Calculated properties

A sheet of V2MoTe6 (C2/m) (2 layers) was studied in r2SCAN+D3(BJ), where its calculated band gap equals 0.00 eV.